Computed values

* TaRhAl2 in P4/mmm, no. 123, using the TaRhCo2 cell parameters: r2SCAN D(E) averaged from about 0.2 eV below to about 0.2 eV above EF 0.428 states/eV per atom, ⟨vF⟩ 5.831 10⁵ m/s, orientationally averaged unscreened plasma frequency 6.139 eV, ωp (basal plane) 6.779 eV, free-carrier plasma energy in the c direction 4.600 eV, ρ0λ averaged over transport directions 9.886 10⁻¹⁶ Ω m²
* zinc-blende ZnSe in F-43m, no. 216, at p = 2 GPa: GW (G₀W₀@PBEsol) computed E_gap 2.48 eV [measured: ZnSe (F-43m) at ambient pressure: band gap = 2.58 eV (298 K)]
* ZrSiC2 in R3m, no. 160: PBE (remark: doubtful: it includes the strain energy of another functional's geometry) ΔEf 0.32 eV per atom
* hcp Cd: r2SCAN a 2.963 Å, lattice constant c 5.791 Å, ρ 8.477 g/cc, mean nearest-neighbor separation 2.963 Å, shortest Cd–X distance (X in the first shell) 2.963 Å, distance from Cd to its farthest first-shell neighbor 3.363 Å [measured: a = 2.979, c = 5.617 Å (hcp, 298 K), density = 8.642 g/cm³ (hexagonal, 293 K)]